Q: What does r²SCAN give for the Σ33 (554)[1-10] symmetric tilt grain boundary in bcc W?
A: The shortest W-W contact is 2.42 Å.